Computed values

PET-OMat-S (machine-learned potential) run on EuMnO2 [R-3m] (remark: not the ground state; without LO-TO splitting) finished: highest-frequency Γ mode without LO–TO splitting = 395 cm-1